First-principles data

Within r2SCAN, Cl2F2Th [C2/m, monoclinic] is found to have a total magnetic moment per atom of 0.0 μB per atom.